Computed values

| Formula | Space group | Method | Result |
|---|---|---|---|
| K$_{2}$Tl$_{3}$NpO$_{6}$ | C2/m | r²SCAN | electrons per atom (filled shells, K 3p) 6.0; band centre from the valence band top (filled shells, K 3p) -12.58 eV; electrons per atom (filled shells, Tl 6s) 1.7; band centre from the valence band top (filled shells, Tl 6s) -3.74 eV; electrons per atom (filled shells, Tl 6p) 0.7; band centre from the valence band top (filled shells, Tl 6p) -2.70 eV |
| PuIBrF | R3m | r2SCAN+rVV10 | electrons per atom (filled shells, Pu 6d) 1.3; band centre from the valence band top (filled shells, Pu 6d) -4.02 eV; electrons per atom (filled shells, Pu 5f) 5.2; band centre from the valence band top (filled shells, Pu 5f) -1.00 eV; electrons per atom (filled shells, I 5p) 5.1; band centre from the valence band top (filled shells, I 5p) -2.24 eV |
| Rb$_{2}$TmYTe$_{4}$ | P2/m | r2SCAN+rVV10 | electrons per atom (filled shells, Rb 4p) 6.0; band centre from the valence band top (filled shells, Rb 4p) -11.24 eV; electrons per atom (filled shells, Tm 5d) 1.8; electrons per atom (filled shells, Y 4d) 1.8; electrons per atom (filled shells, Te 5s) 1.7; band centre from the valence band top (filled shells, Te 5s) -10.11 eV |
| Sc6Ge2SbTe3 | C2/m | r²SCAN | electrons per atom (filled shells, Sb 5s) 1.6; band centre from the Fermi level (filled shells, Sb 5s) -9.90 eV; electrons per atom (filled shells, Sb 5p) 4.0; band centre from the Fermi level (filled shells, Sb 5p) -2.91 eV; electrons per atom (filled shells, Te 5s) 1.7; band centre from the Fermi level (filled shells, Te 5s) -12.25 eV |